DFT results

formula	system	theory	remark	result
amorphous In-Ga oxide (In:Ga = 1:2)	O atom (bonded to 2 In and 1 Ga at 1.85 to 2.05 Å), defect-free, quenched sample 3	LAK on r2SCAN geometries	such values missed their lab check; a learned potential made the glass	quadrupole coupling C_Q of ¹⁷O 2.29 MHz
amorphous In-Ga-Zn oxide (In:Ga:Zn = 2:1:2)	O atom (bonded to 2 In and 1 Zn; 2.77 Å from the defect) at interstitial H (charge -1; as H on metal; nearest metals Zn at 1.6 Å, Ga at 1.8 Å, In at 2.8 Å, In at 3.1 Å and In at 3.3 Å)	LAK on r2SCAN geometries	such values missed their lab check; a learned potential made the glass; usually not the lowest form at this charge	quadrupole coupling C_Q of ¹⁷O 4.46 MHz
non-crystalline In–Ga–Zn oxide with [In]:[Ga]:[Zn] = 1:3:6	O atom (bonded to 1 In, 1 Ga and 1 Zn at 1.83 to 2.10 Å), pristine, quenched model 7	LAK on r2SCAN geometries	such values missed their lab check; a learned potential made the glass; the sign means little, as η is near 1	quadrupole coupling C_Q of ¹⁷O 3.94 MHz
amorphous oxide of Ga and Zn in the atomic ratio 2:1	O atom (bonded to 4 Zn at 1.93 to 2.06 Å), pristine, quenched model 7	LAK on r2SCAN geometries	such values missed their lab check; a learned potential made the glass	quadrupole coupling C_Q of ¹⁷O 1.59 MHz
low-density amorphous InGaZnO4 (5.24 g/cm³)	O atom (bonded to 3 Zn; 2.98 Å from the defect) at an O vacancy holding one H (charge -1; as H on metal; the missing O was bonded to 1 In, 1 Ga and 1 Zn; nearest metals Ga at 1.5 Å, Zn at 1.7 Å, In at 2.3 Å, Zn at 3.0 Å and Zn at 3.3 Å)	r2SCAN	such values missed their lab check; a learned potential made the glass; it may ionize in a larger cell; metals trap two of the electrons, and in HSE06 such forms are almost never as stable as charge +1; the sign means little, as η is near 1	quadrupole coupling C_Q of ¹⁷O -3.14 MHz; field-gradient asymmetry η 0.97
amorphous In-Ga oxide (In:Ga = 3:1)	O atom (bonded to 2 In and 1 Ga at 1.81 to 2.14 Å), defect-free, quenched sample 7	r2SCAN with semicore states	such values missed their lab check; a learned potential made the glass	quadrupole coupling C_Q of ¹⁷O 4.51 MHz
amorphous oxide of In and Ga in the atomic ratio 2:1	O atom (neighbours Ga at 1.99 Å (which has 5 O), In at 2.15 Å (5 O), In at 2.19 Å (4 O), In at 2.19 Å (3 O); 2.84 Å from the defect) at an O vacancy holding one H (charge -1; as H on metal; the missing O was bonded to 4 In; nearest metals In at 2.0 Å, In at 2.2 Å, In at 2.4 Å, In at 2.6 Å and Ga at 3.4 Å)	LAK on r2SCAN geometries	such values missed their lab check; a learned potential made the glass; it may ionize in a larger cell; metals trap two of the electrons, and in HSE06 such forms are almost never as stable as charge +1; includes a lasting rearrangement of the glass	quadrupole coupling C_Q of ¹⁷O -2.44 MHz; field-gradient asymmetry η 0.77
non-crystalline In–Ga–Zn oxide with [In]:[Ga]:[Zn] = 2:1:3	O atom (bonded to 1 In and 3 Zn; 3.72 Å from the defect) at interstitial H (charge -1; as H on metal; nearest metals Zn at 1.7 Å, In at 1.9 Å, Zn at 2.9 Å, Zn at 3.4 Å and Ga at 3.5 Å)	LAK on r2SCAN geometries	such values missed their lab check; a learned potential made the glass; usually not the lowest form at this charge; includes a lasting rearrangement of the glass	quadrupole coupling C_Q of ¹⁷O -1.87 MHz
amorphous In-Ga oxide (In:Ga = 1:5)	O atom (bonded to 3 Ga; 3.43 Å from the defect) at an O vacancy with one H 4.1 Å away (charge +1; as H on metal; the missing O was bonded to 3 Ga; the metals nearest to the vacant site are Ga at 2.2 Å, Ga at 2.6 Å, Ga at 2.9 Å, Ga at 3.1 Å and Ga at 3.1 Å)	LAK on r2SCAN geometries	such values missed their lab check; a learned potential made the glass	quadrupole coupling C_Q of ¹⁷O 5.25 MHz
amorphous oxide of In and Ga in the atomic ratio 1:1	O atom (bonded to 2 In and 1 Ga at 1.83 to 2.36 Å), pristine, quenched model 8	LAK on r2SCAN geometries	such values missed their lab check; a learned potential made the glass	quadrupole coupling C_Q of ¹⁷O 5.16 MHz
amorphous Ga-Zn oxide (Ga:Zn = 1:2)	O atom (bonded to 1 Ga and 2 Zn; 3.15 Å from the defect) at an O vacancy holding one H (charge +1; as H on metal; the missing O was bonded to 1 Ga and 2 Zn; nearest metals Ga at 1.8 Å, Zn at 1.9 Å, Zn at 2.4 Å, Zn at 3.3 Å and Zn at 3.4 Å)	HSE06 on r2SCAN geometries	such values missed their lab check; a learned potential made the glass	quadrupole coupling C_Q of ¹⁷O 5.39 MHz
amorphous In-Ga-Zn oxide (In:Ga:Zn = 3:2:1)	O atom (bonded to 2 In and 1 Ga; 3.20 Å from the defect) at an O vacancy holding one H (charge -1; as H on metal; the missing O was bonded to 2 In and 1 Ga; nearest metals In at 1.9 Å, In at 2.1 Å, Ga at 2.4 Å, Ga at 3.3 Å and Ga at 3.4 Å)	r2SCAN	such values missed their lab check; a learned potential made the glass; it may ionize in a larger cell; metals trap two of the electrons, and in HSE06 such forms are almost never as stable as charge +1	quadrupole coupling C_Q of ¹⁷O 5.15 MHz; field-gradient asymmetry η 0.28